First-principles data

HSE06+rVV10 on r²SCAN+rVV10 geometries predicts that one Hf atom on suspended single-layer 1H-WSe2 with two vertically aligned Se vacancies, one per face (remark: the same calculation in r2SCAN+rVV10 missed its lab check) has a binding energy (at its deepest site, against the free atom, positive if bound) of 6.03 eV, an energy relative to the free atom (at the transition state for passing through) of -2.89 eV, an energy relative to an adatom on the pristine sheet (at its deepest site) of -4.39 eV and an energy relative to an adatom on the pristine sheet (at the transition state for passing through) of -1.24 eV.
RPBE gives Ta-for-Si substitution at the Σ11 (113)[1-10] symmetric tilt grain boundary in cubic fluorite-type CoSi2 (one solute per 0.94 nm² of boundary area) (remark: not checked against measurements; the fracture surfaces are metastable) a Rice-Wang change in the work of separation per solute atom (negative if embrittling) (solute at its most stable site on either fracture surface) of 0.09 eV.
PBE0-D3(BJ)/SMD//B3LYP-D4 gives the aqueous cleavage of the Si-Sn bond of SiH3-SnH3 (a cluster model of SiGeSn) by HF (3 further explicit waters, etchant at 1 mol/L, associative path) (remark: this method missed its lab check) a Gibbs energy of the reactant complex relative to the separated reactants (25 °C) of 29.0 kJ/mol, a Gibbs energy of the first transition state relative to the separated reactants (Si-F forms and 2 H transfers, 25 °C) of 63.9 kJ/mol, a Gibbs energy of the first intermediate relative to the separated reactants (adduct, 25 °C) of 64.4 kJ/mol, a Gibbs energy of the second intermediate relative to the separated reactants (with the bond broken and a new group on the center, 25 °C) of 66.8 kJ/mol, a Gibbs energy of the third transition state relative to the separated reactants (2 H transfers, 25 °C) of 71.8 kJ/mol and a Gibbs energy of the product complex relative to the separated reactants (25 °C) of -18.0 kJ/mol.
optB88-vdW//rev-vdW-DF2 predicts that the conversion of hexafluoroacetylacetonate and H2O2 to hexafluoroacetylacetone (enol) and OOH on iridium (111) (all species adsorbed) (Hhfac: hexafluoroacetylacetone (enol), hfac: hexafluoroacetylacetonate) (remark: the same calculation in rev-vdW-DF2 missed its lab check; a lower minimum lies just before the saddle; the top lies below the separated reactants or products) has an activation barrier from the separately adsorbed reactants of -0.13 eV.
HISS gives oxygen vacancy (V_O) in low-density amorphous InGaZnO4 (ρ = 5.53 g/cm³) (realization no. 6 of the 168-atom cell, electron chemical potential at the CBM, atomic reference ½O2) (remark: a learned potential made the glass; not checked against measurements; corrected for the glass's own relaxation) a formation energy at the most stable site (charge +2) of 3.33 eV.
scalar-relativistic r²SCAN gives an isolated pair of neutral N and Co atoms (lowest electronic state found, spin-unrestricted) a net number of unpaired spins (0.125 Å apart) of 2, a net number of unpaired spins (0.15 Å apart) of 2, a net number of unpaired spins (0.2 Å apart) of 2, a net number of unpaired spins (0.25 Å apart) of 2, a net number of unpaired spins (0.3 Å apart) of 2 and a net number of unpaired spins (0.35 Å apart) of 2.
r²SCAN+rVV10 predicts that the reaction GeH2C4H9* → GeH2* + H* + CH2C(CH3)2(g) (β-hydride elimination; the group's β H atom goes to a surface Si atom that is three or more bonds from its site) at the two atoms of one dimer (Si-GeH2C4H9 and Si-H) on otherwise adsorbate-free Si(001)-(2×1) (in-plane supercell area 2.36 nm²) (remark: not checked against measurements) has a reaction energy (to the separated products) of 1.99 eV.
BEEF-vdW on rev-vdW-DF2 geometries predicts that an ordered monolayer of the carboxylic acid C9H18O2 (R-COOH → RCOO* + ½ H2, R = octyl) on unmodified copper (100) (areal density 5.26 nm⁻², 2-molecule supercell) (remark: not checked against measurements) has a reaction energy per molecule (from the uncoated surface and the gas, negative if favourable) of -1.05 eV and a work function of the uncoated surface of 4.74 eV.
HSE06 on r²SCAN geometries predicts that 4H-SiC (P63mc) with Ga on 1.56% of the Si sites (7.6×10²⁰ cm⁻³) (periodic array of neutral dopants, site beside 4 C (hexagonal), at the undoped r2SCAN lattice, site symmetry 3m, no spin-orbit coupling) (remark: this method missed its lab check; another form is close in energy, and other methods may prefer it) has an optical effective mass of the holes of 1.09 m_e and a unscreened plasma energy of 0.976 eV.
HSE06-D3(BJ)//r²SCAN+rVV10 gives the reaction [C4H8O]H* + HfCl4 → [C4H8O]HfCl3* + HCl at a full inhibitor layer of butanal (bound by butanal + H* → C4H9O*; 3.0 per nm²), less one molecule per cell, on hydroxylated m-ZrO2(-111) slab carrying 4.5 bridging OH per nm² (in-plane cell area 1.33 nm²) (remark: not checked against measurements) a reaction energy (from the separated reactants to the separated products) of -0.79 eV.
PBE0-D3(BJ) gives the gas-phase reaction Ta(NEtMe)5 + HF → TaF(NEtMe)4 + HNEtMe (remark: not checked against measurements; the reactants first form a complex; the barrier from the reactants' complex may be much higher) an activation enthalpy at 298 K (one step, from separated reactants) of -22.5 kJ/mol and an activation entropy at 298 K and 1 bar (one step, from separated reactants) of -170 J/(mol K).
transition-state theory on ωB97M(2)//PBE0-D3(BJ) predicts that the gas-phase reaction SiH3(NSi2H6) + H2O → SiH2(NSi2H6)(OH) + H2 (NSi2H6: disilylamido) (remark: not checked against measurements; the barrier from the reactants' complex may be much higher) has a log10 of the rate per molecule in s⁻¹ under 100 Pa of the co-reactant (200 °C) of -12.9, a log10 of the rate per molecule in s⁻¹ under 100 Pa of the co-reactant (300 °C) of -10.3 and a log10 of the rate per molecule in s⁻¹ under 100 Pa of the co-reactant (400 °C) of -8.4.